First-principles data

According to DFT (PBE), Sn₂GeC [No. 115] has a calculated band gap of 0.0 eV.

At the GW (G0W0@PBEsol) level, GaSc₅N₆ [No. 187] shows a calculated band gap of 2.2 eV.